Relaxed structures from a DFT study of Ge on Ga's site at the Ga core of the 90° Shockley partial in GaAs (F-43m)

They can include metastable forms and reference structures, such as a clean host or a free molecule. Learned potentials proposed many of the starting structures, and made any amorphous part.

The defect in the dipole's cell (As288Ga287Ge, charge -1), relaxed in r2SCAN:
576
Lattice="19.6274 -19.6999 0.0151 21.968 19.6999 -0.0305 0 0 16.0337" pbc="T T T"
As 20.428 -16.828 0.017
Ga 22.712 -15.994 0.019
As 15.674 -13.539 0.017
As 22.617 -13.539 0.012
Ga 17.991 -12.715 0.019
Ga 24.894 -12.676 0.007
As 10.978 -10.268 0.025
As 17.963 -10.254 0.014
As 24.868 -10.239 0.003
Ga 20.282 -9.436 0.011
As 20.316 -6.979 0.012
As 27.181 -7.005 -0.001
Ga 22.632 -6.154 0.007
Ga 29.481 -6.219 0.013
Ga 8.599 -6.125 0.022
Ga 15.7 -6.146 0.005
As 29.505 -3.789 -0.004
As 36.211 -3.762 0.002
As 8.508 -3.66 0.024
As 15.828 -3.688 0.002
As 22.746 -3.699 0.009
Ga 3.812 -2.869 0.018
Ga 18.19 -2.871 0.006
Ga 25.063 -2.865 -0.004
As 18.527 -0.427 0.008
Ga 35.878 0.35 0
Ga 1.12 0.415 0.023
Ga 20.85 0.419 -0.008
As 28.155 2.826 -0.015
As 35.437 2.81 0.007
As 21.144 2.868 0.001
As 14.37 2.998 0.003
Ga 23.482 3.698 -0.002
Ga 37.737 3.698 -0.002
Ga 16.655 3.755 0.004
As 30.597 6.077 0.019
As 16.714 6.187 0.005
As 23.587 6.157 0
Ga 32.933 6.934 0.003
Ga 19.01 6.996 -0.002
Ga 25.92 6.97 0.003
As 19.025 9.441 -0.001
As 25.95 9.434 -0.001
Ga 14.431 10.219 0.018
Ga 21.324 10.265 -0.007
Ga 28.277 10.252 0.008
As 21.282 12.719 -0.012
As 28.25 12.721 -0.004
Ga 16.675 13.498 -0.007
Ga 23.584 13.541 -0.012
As 23.478 15.996 -0.02
Ga 18.838 16.806 -0.014
Ga 31.79 -3.019 0.127
As 3.468 -0.415 0.078
Ga 7.886 0.425 0.065
Ga 30.568 3.576 0.057
As 14.399 12.653 0.05
Ga 13.905 0.616 0.274
As 32.207 -0.656 0.469
Ga 11.664 0.626 1.299
Ga 12.174 -6.056 1.946
As 12.239 -3.567 1.854
As 28.695 -0.469 1.947
As 34.637 -0.511 1.899
As 10.972 2.934 1.901
Ga 8.703 7.016 1.946
As 16.979 -16.824 2.02
Ga 19.276 -15.99 2.023
As 19.167 -13.535 2.019
As 26.044 -13.499 1.993
Ga 14.462 -12.756 2.023
Ga 21.468 -12.714 2.016
As 14.462 -10.269 2.015
As 21.434 -10.26 2.013
As 28.309 -10.255 1.986
Ga 30.62 -9.496 1.999
Ga 9.816 -9.401 2.03
Ga 16.794 -9.438 2.02
Ga 23.735 -9.43 2.012
As 30.609 -7.075 1.999
As 16.834 -6.968 2.026
As 23.761 -6.981 2.01
As 9.828 -6.904 2.021
Ga 19.17 -6.155 2.019
Ga 26.067 -6.171 2.002
As 5.029 -3.672 2.029
As 19.294 -3.696 2.027
As 26.151 -3.72 2.001
Ga 21.631 -2.862 2.013
Ga 28.457 -2.926 1.998
Ga 35.101 -2.9 2.008
Ga 14.684 -2.812 1.985
As 21.919 -0.412 2.018
Ga 17.5 0.412 2.039
Ga 24.262 0.424 1.977
Ga 39.302 0.42 1.984
As 4.233 2.873 2.006
As 17.72 2.867 2.009
As 24.627 2.869 2.002
Ga 34.163 3.539 2.016
Ga 20.026 3.699 2.009
Ga 27.009 3.664 2.001
Ga 6.479 3.765 1.978
Ga 13.216 3.83 1.974
As 27.085 6.137 2.007
As 34.098 6.054 2.001
As 13.274 6.245 2.002
As 20.131 6.154 2.003
Ga 29.439 6.926 2.03
Ga 15.58 6.992 2.009
Ga 22.442 6.985 2.003
As 15.584 9.424 2.016
As 22.475 9.443 2
As 29.463 9.421 2.011
Ga 17.873 10.251 2.003
Ga 24.79 10.269 2.001
As 17.832 12.696 1.998
As 24.763 12.731 1.996
Ga 20.118 13.527 1.994
Ga 27.08 13.565 2.002
As 20.012 15.976 1.982
Ga 22.288 16.814 1.983
As 21.99 19.272 1.987
Ga 32.888 -6.254 2.087
Ga 7.346 -2.796 2.072
As 15.209 -0.402 2.07
Ga 4.656 0.427 2.07
As 31.707 2.736 2.097
As 32.859 -3.828 2.153
As 7.045 -0.339 2.209
Ga 30.982 0.352 2.297
As 11.748 -0.364 3.625
Ga 35.846 0.388 3.848
Ga 11.181 -2.753 3.915
Ga 27.631 0.387 3.931
Ga 9.853 3.813 3.931
As 9.849 6.24 3.942
As 20.437 -16.825 4.026
Ga 22.723 -15.993 4.029
As 15.681 -13.541 4.022
As 22.617 -13.542 4.019
Ga 17.997 -12.716 4.021
Ga 24.905 -12.714 4.013
As 10.979 -10.269 4.028
As 17.97 -10.257 4.02
As 24.865 -10.271 4.011
Ga 27.161 -9.472 3.996
Ga 13.299 -9.393 4.009
Ga 20.287 -9.438 4.017
As 20.323 -6.982 4.018
As 27.158 -7.042 4.003
As 13.318 -6.899 3.988
Ga 29.469 -6.323 4
Ga 22.637 -6.152 4.014
Ga 15.675 -6.112 4.027
Ga 8.67 -6.01 4.03
As 29.46 -3.914 3.984
As 22.752 -3.699 4.013
As 36.242 -3.749 4.001
As 15.769 -3.645 4.039
As 8.698 -3.499 4.036
Ga 3.788 -2.88 4.023
Ga 18.152 -2.851 4.028
Ga 25.069 -2.876 4.004
As 3.46 -0.423 4.022
As 25.322 -0.424 3.999
As 38.205 -0.427 3.977
Ga 1.14 0.42 4.005
Ga 20.838 0.422 4.049
As 28.146 2.817 4.026
As 35.44 2.836 4.006
As 14.286 2.872 3.959
As 21.149 2.872 4.014
As 7.573 3.001 3.996
Ga 16.585 3.686 4.004
Ga 23.486 3.704 4.005
Ga 37.751 3.698 3.989
As 16.685 6.138 4.008
As 23.595 6.166 4.006
Ga 32.939 6.931 4.006
Ga 12.141 7.028 4.004
Ga 18.986 6.965 4.006
Ga 25.929 6.987 4.005
As 19.014 9.416 4.002
As 12.133 9.45 4.006
As 25.969 9.457 4.003
Ga 14.442 10.213 4.023
Ga 21.313 10.251 4.004
Ga 28.302 10.293 4.006
As 14.425 12.639 4.045
As 21.275 12.705 3.998
As 28.306 12.781 4
Ga 16.691 13.507 4.005
Ga 23.575 13.53 3.998
As 23.463 15.985 3.99
Ga 18.868 16.819 3.987
As 18.494 -0.407 4.095
Ga 14.046 0.4 4.051
Ga 30.58 3.578 4.097
As 30.598 6.077 4.058
Ga 31.682 -3.04 4.165
Ga 8.072 0.615 4.299
As 31.174 -0.637 4.655
Ga 10.312 0.609 5.323
As 28.893 -0.614 5.765
As 34.859 -0.461 5.89
As 10.945 2.929 5.905
As 16.97 -16.825 6.03
Ga 19.272 -15.994 6.032
As 19.164 -13.538 6.029
As 26.045 -13.498 6.029
Ga 14.504 -12.704 6.023
Ga 21.468 -12.718 6.026
As 21.433 -10.263 6.023
As 28.312 -10.251 6.001
As 14.481 -10.232 6.012
Ga 30.614 -9.469 6.025
Ga 9.816 -9.401 6.03
Ga 16.812 -9.424 6.021
Ga 23.734 -9.437 6.015
As 16.849 -6.963 6.017
As 23.759 -6.988 6.018
As 30.609 -7.044 6.028
As 9.825 -6.906 6.031
Ga 19.184 -6.151 6.021
Ga 26.067 -6.193 6.011
Ga 12.169 -6.055 6.011
As 5.001 -3.704 6.019
As 19.31 -3.696 6.019
As 26.139 -3.748 6.012
As 12.222 -3.565 6.008
Ga 28.446 -3.014 5.975
Ga 21.649 -2.863 6.02
Ga 35.096 -2.925 5.992
Ga 7.303 -2.816 6.018
As 21.967 -0.416 6.034
Ga 24.291 0.434 6.019
Ga 39.323 0.423 5.973
As 4.232 2.879 6.02
As 17.692 2.865 6.017
As 24.62 2.88 6.015
Ga 13.234 3.723 5.971
Ga 20.014 3.69 6.013
Ga 26.985 3.689 6.003
Ga 34.248 3.678 6.024
Ga 6.491 3.764 6.021
As 20.123 6.149 6.012
As 34.155 6.147 6.012
As 13.261 6.169 5.991
As 27.078 6.155 6.014
Ga 8.708 7.015 5.961
Ga 15.561 6.965 6.01
Ga 22.438 6.976 6.009
Ga 29.426 6.961 6.033
As 15.58 9.402 6.021
As 22.47 9.434 6.008
As 29.457 9.443 6.017
Ga 17.873 10.231 6.005
Ga 24.786 10.254 6.008
As 17.842 12.674 5.997
As 24.752 12.714 6.002
Ga 20.123 13.528 6.003
Ga 27.067 13.541 5.998
As 20.022 15.981 5.993
Ga 22.301 16.822 5.999
As 22.035 19.285 6
Ga 32.909 -6.277 6.061
As 32.88 -3.849 6.106
Ga 14.631 -2.781 6.064
As 6.752 -0.404 6.098
Ga 4.474 0.417 6.063
Ga 17.306 0.423 6.088
As 31.921 2.805 6.11
As 14.909 -0.33 6.209
Ga 32.602 0.412 6.332
As 10.202 -0.383 7.635
Ga 10.811 -2.773 7.914
Ga 27.906 0.403 7.92
Ga 35.935 0.373 7.894
Ga 9.867 3.787 7.914
As 20.435 -16.824 8.041
Ga 22.72 -15.991 8.033
As 15.679 -13.533 8.032
As 22.624 -13.535 8.031
Ga 17.997 -12.711 8.033
Ga 24.904 -12.673 8.021
As 10.98 -10.254 8.039
As 17.968 -10.249 8.03
As 24.881 -10.232 8.021
Ga 13.309 -9.414 8.021
Ga 20.287 -9.431 8.027
Ga 27.184 -9.426 8.005
As 20.325 -6.973 8.028
As 27.206 -6.983 8.017
As 13.348 -6.935 7.999
Ga 29.514 -6.191 8.03
Ga 8.594 -6.122 8.036
Ga 15.699 -6.139 8.024
Ga 22.644 -6.147 8.024
As 36.239 -3.789 7.985
As 8.504 -3.661 8.036
As 15.824 -3.681 8.019
As 22.769 -3.69 8.024
As 29.568 -3.74 8.021
Ga 3.815 -2.87 8.039
Ga 18.187 -2.866 8.027
Ga 25.096 -2.862 8.017
As 18.519 -0.421 8.032
As 25.502 -0.421 7.95
As 38.246 -0.435 7.982
Ga 20.849 0.421 8.022
As 28.193 2.85 7.981
As 35.449 2.818 8.019
As 7.631 2.883 7.998
As 21.142 2.871 8.02
As 14.357 3.002 8.01
Ga 23.48 3.702 8.02
Ga 37.754 3.704 8.011
Ga 16.644 3.755 8.02
As 30.604 6.101 8.029
As 9.842 6.215 7.959
As 16.711 6.189 8.019
As 23.585 6.159 8.019
Ga 12.14 6.994 7.99
Ga 19.007 6.997 8.016
Ga 25.919 6.968 8.022
Ga 32.941 6.952 8.014
As 12.134 9.421 8.002
As 19.024 9.442 8.017
As 25.949 9.432 8.017
Ga 14.438 10.203 8.024
Ga 21.323 10.264 8.013
Ga 28.275 10.253 8.024
As 14.414 12.633 8.048
As 21.284 12.717 8.011
As 28.247 12.721 8.011
Ga 16.693 13.472 7.997
Ga 23.586 13.54 8.009
As 23.481 15.995 8.005
Ga 18.859 16.8 7.994
As 3.478 -0.416 8.114
Ga 1.14 0.419 8.068
Ga 7.917 0.406 8.067
Ga 30.603 3.61 8.063
Ga 31.888 -3.023 8.166
Ga 13.886 0.623 8.304
As 32.461 -0.633 8.599
Ga 11.63 0.637 9.315
As 34.71 -0.618 9.762
As 12.232 -3.55 9.88
As 10.97 2.952 9.903
As 16.98 -16.82 10.039
Ga 19.28 -15.986 10.042
As 19.167 -13.532 10.036
As 26.046 -13.504 10.012
Ga 14.468 -12.748 10.036
Ga 21.47 -12.71 10.031
As 14.465 -10.262 10.029
As 21.44 -10.255 10.029
As 28.306 -10.251 10.007
Ga 30.614 -9.493 10.018
Ga 9.818 -9.397 10.047
Ga 16.799 -9.434 10.036
Ga 23.741 -9.423 10.027
As 30.603 -7.07 10.027
As 16.84 -6.964 10.04
As 23.774 -6.973 10.026
As 9.828 -6.9 10.035
Ga 19.178 -6.151 10.034
Ga 26.082 -6.157 10.02
Ga 12.173 -6.045 9.972
As 19.307 -3.691 10.038
As 26.186 -3.704 10.021
Ga 35.117 -3.032 10.004
Ga 21.649 -2.856 10.026
Ga 28.501 -2.909 10.034
Ga 14.682 -2.814 10.005
As 28.811 -0.455 9.987
As 21.98 -0.41 10.015
Ga 24.352 0.417 9.98
Ga 39.274 0.425 10.008
As 4.237 2.873 10.025
As 17.717 2.87 10.024
As 24.646 2.868 10.011
Ga 34.152 3.565 10.017
Ga 20.025 3.702 10.026
Ga 27.028 3.651 10.025
Ga 6.485 3.756 9.969
Ga 13.216 3.837 9.982
As 27.094 6.128 10.018
As 34.103 6.071 10.011
As 13.274 6.249 10.016
As 20.128 6.157 10.022
Ga 29.442 6.933 10.046
Ga 8.701 7.021 9.959
Ga 15.582 6.993 10.024
Ga 22.441 6.985 10.023
As 15.584 9.423 10.033
As 22.474 9.443 10.02
As 29.464 9.426 10.026
Ga 17.873 10.25 10.022
Ga 24.79 10.266 10.02
As 17.83 12.694 10.02
As 24.763 12.729 10.017
Ga 20.116 13.526 10.014
Ga 27.081 13.562 10.02
As 20.006 15.977 10.006
Ga 22.284 16.815 10.005
As 21.967 19.272 10.014
Ga 32.903 -6.324 10.091
As 5.029 -3.674 10.05
Ga 7.348 -2.805 10.083
As 15.192 -0.402 10.096
Ga 4.66 0.429 10.1
Ga 17.489 0.414 10.063
As 31.715 2.78 10.107
As 32.883 -3.913 10.169
As 7.058 -0.343 10.221
Ga 31.118 0.38 10.332
As 11.736 -0.355 11.682
Ga 11.16 -2.77 11.946
As 38.079 -0.432 11.95
Ga 35.681 0.392 11.935
Ga 9.857 3.826 11.914
As 20.437 -16.824 12.044
Ga 22.723 -15.987 12.043
As 15.67 -13.549 12.037
As 22.615 -13.538 12.036
Ga 17.99 -12.722 12.038
Ga 24.903 -12.71 12.026
As 10.981 -10.269 12.044
As 17.968 -10.261 12.035
As 24.867 -10.266 12.028
Ga 27.162 -9.46 12.016
Ga 13.301 -9.396 12.025
Ga 20.286 -9.44 12.033
As 20.327 -6.983 12.032
As 27.164 -7.028 12.025
As 13.323 -6.902 12.003
Ga 29.468 -6.28 12.028
Ga 15.68 -6.115 12.043
Ga 22.642 -6.149 12.028
Ga 8.671 -6.026 12.049
As 29.486 -3.869 12.033
As 36.223 -3.758 12.05
As 22.766 -3.696 12.025
Ga 3.784 -2.882 12.04
Ga 18.163 -2.852 12.039
Ga 25.086 -2.867 12.026
As 3.445 -0.425 12.04
As 25.389 -0.422 12.013
Ga 1.12 0.42 12.028
Ga 20.867 0.419 12.043
Ga 27.735 0.353 12.041
As 28.158 2.81 12.049
As 35.406 2.844 12.012
As 14.291 2.879 11.968
As 21.158 2.87 12.024
As 7.576 3.025 12.018
Ga 16.594 3.691 12.022
Ga 23.498 3.695 12.02
Ga 37.739 3.687 12.003
As 16.683 6.143 12.028
As 9.847 6.247 11.96
As 23.6 6.159 12.019
Ga 32.939 6.932 12.025
Ga 12.143 7.026 12.018
Ga 18.985 6.969 12.026
Ga 25.934 6.977 12.019
As 12.13 9.448 12.024
As 19.01 9.42 12.024
As 25.972 9.45 12.018
Ga 14.443 10.2 12.046
Ga 21.31 10.252 12.023
Ga 28.303 10.287 12.025
As 21.271 12.707 12.02
As 28.306 12.775 12.018
Ga 16.682 13.496 12.031
Ga 23.572 13.53 12.016
As 23.457 15.985 12.011
Ga 18.842 16.816 12.003
As 15.779 -3.648 12.051
As 8.69 -3.512 12.053
As 18.516 -0.408 12.098
Ga 14.059 0.417 12.086
Ga 30.572 3.594 12.119
As 30.598 6.088 12.073
As 14.42 12.621 12.076
Ga 31.743 -3.037 12.15
Ga 7.987 0.647 12.321
As 31.33 -0.667 12.498
Ge 10.284 0.635 13.37
As 28.939 -0.545 13.948
As 10.937 2.95 13.911
As 16.952 -16.828 14.044
Ga 19.26 -16 14.045
As 19.155 -13.543 14.045
As 26.039 -13.491 14.045
Ga 14.498 -12.715 14.042
Ga 21.46 -12.72 14.043
As 21.428 -10.265 14.04
As 28.308 -10.254 14.019
As 14.48 -10.242 14.027
Ga 30.61 -9.469 14.041
Ga 16.81 -9.43 14.038
Ga 23.729 -9.435 14.03
As 16.851 -6.969 14.032
As 23.756 -6.987 14.035
As 30.598 -7.048 14.046
Ga 19.185 -6.155 14.035
Ga 26.062 -6.178 14.03
Ga 12.174 -6.071 14.029
As 5 -3.706 14.035
As 19.312 -3.701 14.031
As 26.144 -3.736 14.035
As 12.237 -3.577 14.015
Ga 21.65 -2.866 14.029
Ga 28.435 -2.919 14.01
Ga 35.061 -2.918 14.043
Ga 7.307 -2.835 14.035
As 34.79 -0.461 14.006
As 21.971 -0.42 14.036
Ga 24.295 0.423 14.02
Ga 39.23 0.411 13.978
As 4.229 2.883 14.035
As 17.7 2.865 14.032
As 24.626 2.872 14.03
Ga 13.269 3.709 13.994
Ga 20.022 3.688 14.025
Ga 26.993 3.685 14.029
Ga 6.483 3.776 14.049
As 20.127 6.147 14.027
As 34.148 6.135 14.029
As 13.251 6.158 14.009
As 27.08 6.151 14.031
Ga 8.704 7.013 13.982
Ga 15.557 6.96 14.034
Ga 22.442 6.973 14.023
As 15.572 9.4 14.05
As 22.472 9.432 14.023
As 29.458 9.438 14.036
Ga 17.865 10.233 14.029
Ga 24.788 10.251 14.022
As 17.829 12.68 14.029
As 24.753 12.712 14.017
Ga 20.11 13.533 14.02
Ga 27.068 13.537 14.016
As 20.002 15.989 14.012
Ga 22.283 16.825 14.013
As 21.972 19.284 13.998
Ga 9.817 -9.409 14.05
As 9.828 -6.912 14.051
Ga 32.896 -6.277 14.087
As 32.855 -3.86 14.135
Ga 14.65 -2.786 14.077
As 6.754 -0.415 14.124
Ga 4.468 0.423 14.068
Ga 17.331 0.421 14.095
As 31.887 2.804 14.122
Ga 34.215 3.663 14.056
Ga 29.426 6.955 14.056
As 14.933 -0.334 14.222
Ga 32.478 0.396 14.317
As 10.182 -0.387 15.655
Ga 10.828 -2.81 15.912
Ga 27.761 0.375 15.905
Ga 13.308 -9.428 16.037
Ga 27.171 -9.441 16.023
As 13.352 -6.95 16.013
As 25.389 -0.423 16.016
As 38.209 -0.435 16.017
As 7.616 2.894 16.024
Ga 9.858 3.775 15.966
As 9.844 6.206 15.974
Ga 12.142 6.99 16.012
As 12.133 9.417 16.015
